PbNi3O6 (R3, #146) | r2SCAN+U | closest approach in energy of the top valence band to the next lower band around the VBM 0.00 eV | mh* along the lightest direction 3.33 mₑ | largest principal effective mass of holes 3.91 mₑ | separation ΔE between the top valence band and the next lower band at the hole band edge 0.04 eV | energy separation between the CBM and the opposite-spin conduction band edge 0.54 eV | abs(Ev↑ − Ev↓) 0.04 eV
BiI2Cl (C2/m, #12) | r2SCAN+D4 | closest approach in energy of the top valence band to the next lower band around the VBM 0.02 eV | mh* along the lightest direction 0.99 mₑ | largest principal effective mass of holes 2.95 mₑ | separation ΔE between the top valence band and the next lower band at the hole band edge 0.23 eV | average in-plane electron effective mass 0.27 mₑ
MgAlCrO4 (Imma, #74) | r2SCAN+U | closest approach in energy of the top valence band to the next lower band around the VBM 0.00 eV | mh* along the lightest direction 1.82 mₑ | separation ΔE between the top valence band and the next lower band at the hole band edge 0.00 eV | energy separation between the CBM and the opposite-spin conduction band edge 0.00 eV | abs(Ev↑ − Ev↓) 0.00 eV
ilmenite-type manganese metastannate (R-3, #148) | r2SCAN+U | closest approach in energy of the top valence band to the next lower band around the VBM 0.00 eV | mh* along the lightest direction 2.09 mₑ | largest principal effective mass of holes 6.54 mₑ | separation ΔE between the top valence band and the next lower band at the hole band edge 0.23 eV | energy separation between the CBM and the opposite-spin conduction band edge 0.00 eV | abs(Ev↑ − Ev↓) 0.00 eV
Rb2MnCl6 (Fm-3m, #225) | r2SCAN+U+rVV10 | closest approach in energy of the top valence band to the next lower band around the VBM 0.00 eV | mh* along the lightest direction 1.98 mₑ | largest principal effective mass of holes 1.98 mₑ | separation ΔE between the top valence band and the next lower band at the hole band edge 0.00 eV
ScTeI (Pmmn, #59) | r2SCAN+D4 | closest approach in energy of the top valence band to the next lower band around the VBM 0.26 eV | mh* along the lightest direction 0.21 mₑ | largest principal effective mass of holes 9.97 mₑ | separation ΔE between the top valence band and the next lower band at the hole band edge 0.31 eV | hole effective mass averaged in the layer plane 0.28 mₑ | energy separation between the CBM and the opposite-spin conduction band edge 0.00 eV
Hg7Br4 (C2/m) | r2SCAN+D4 | closest approach in energy of the top valence band to the next lower band around the VBM 0.78 eV | mh* along the lightest direction 0.16 mₑ | largest principal effective mass of holes 2.18 mₑ | separation ΔE between the top valence band and the next lower band at the hole band edge 1.25 eV
Bi2O2ICl (P4mm, #99) | r2SCAN+D4 | closest approach in energy of the top valence band to the next lower band around the VBM 0.55 eV | mh* along the lightest direction 0.51 mₑ | separation ΔE between the top valence band and the next lower band at the hole band edge 0.80 eV | hole effective mass averaged in the layer plane 0.51 mₑ
LuHgSI (Pmmn, #59) | r2SCAN+D4 | closest approach in energy of the top valence band to the next lower band around the VBM 1.28 eV | mh* along the lightest direction 0.49 mₑ | largest principal effective mass of holes 21.14 mₑ | separation ΔE between the top valence band and the next lower band at the hole band edge 1.62 eV | in-plane electron effective mass anisotropy ratio (max/min) 3.5 | smallest principal electron effective mass in the layer plane 0.33 mₑ
Hg2AsCl (Pmma) | r2SCAN+D4 | closest approach in energy of the top valence band to the next lower band around the VBM 0.20 eV | mh* along the lightest direction 0.13 mₑ | largest principal effective mass of holes 2.52 mₑ | separation ΔE between the top valence band and the next lower band at the hole band edge 0.35 eV | average effective mass of the heavier carrier 0.33 mₑ
TlMnCrCl6 (F-43m, #216) | r2SCAN+U+rVV10 | closest approach in energy of the top valence band to the next lower band around the VBM 0.00 eV | mh* along the lightest direction 1.90 mₑ | largest principal effective mass of holes 1.90 mₑ | separation ΔE between the top valence band and the next lower band at the hole band edge 0.27 eV
trigonal GST-147 | r2SCAN+D4 | closest approach in energy of the top valence band to the next lower band around the VBM 0.17 eV | mh* along the lightest direction 0.10 mₑ | largest principal effective mass of holes 0.72 mₑ | separation ΔE between the top valence band and the next lower band at the hole band edge 0.38 eV | electron Fermi surface complexity factor 8.2; vs experimental value: hole mass = 0.46 m_e (conductivity mass, strongly degenerate p-type)
Ga3GeS3 (R-3m, #166) | r2SCAN+D4 | closest approach in energy of the top valence band to the next lower band around the VBM 0.00 eV | mh* along the lightest direction 0.25 mₑ | separation ΔE between the top valence band and the next lower band at the hole band edge 0.00 eV | hole effective mass averaged in the layer plane 0.25 mₑ
Ag2MnCl4 (Cmmm) | r2SCAN+U+rVV10 | closest approach in energy of the top valence band to the next lower band around the VBM 0.00 eV | mh* along the lightest direction 0.69 mₑ | largest principal effective mass of holes 0.88 mₑ | separation ΔE between the top valence band and the next lower band at the hole band edge 0.04 eV
Ga6P5SCl (Pmn2_1, #31) | r2SCAN+D4 | closest approach in energy of the top valence band to the next lower band around the VBM 0.08 eV | mh* along the lightest direction 0.16 mₑ | separation ΔE between the top valence band and the next lower band at the hole band edge 0.10 eV | hole effective mass averaged in the layer plane 0.24 mₑ | energy separation between the CBM and the opposite-spin conduction band edge 0.00 eV | abs(Ev↑ − Ev↓) 0.00 eV
delafossite silver ferrite (R-3m, #166) | r2SCAN+U | closest approach in energy of the top valence band to the next lower band around the VBM 0.00 eV | mh* along the lightest direction 1.69 mₑ | largest principal effective mass of holes 1.80 mₑ | separation ΔE between the top valence band and the next lower band at the hole band edge 0.24 eV